{"compound": "C", "space_group": "Fd-3m", "system": "Si on C's site next to a vacancy of C, charge 0, spin 1, about D3d symmetry, nucleus: C with 4 C at 1.54 to 1.56 Å, 2.49 Å from the atom with the most spin, mean of 6 alike", "method": "PBEsol on HSE06 geometries", "carbon-13 contact hyperfine coupling [MHz]": 2.93, "¹³C anisotropic hyperfine parameter b (A∥ = a + 2b) [MHz]": 1.03, "∫(ρ↑ − ρ↓) dV over the atom's Voronoi cell [electrons]": 0.014}
{"compound": "4H-SiC", "space_group": "P63mc", "system": "Cl on C's site next to interstitial N, 4H polytype, charge -1, spin 1/2, on the hexagonal site of C, about Cs symmetry, nucleus: C with 4 Si at 1.86 to 1.90 Å, 2.91 Å from the atom with the most spin, mean of 2 alike", "method": "r2SCAN on HSE06 geometries", "remark": "in a test radical the isotropic part was over 25% off the all-electron value", "carbon-13 contact hyperfine coupling [MHz]": 23.1, "¹³C anisotropic hyperfine parameter b (A∥ = a + 2b) [MHz]": 1.68}